DFT results

Compound, Symmetry, Theory, Mean atomic volume [Å³/atom]
La12MgNi6, Im-3, DFT-r2SCAN, 28.4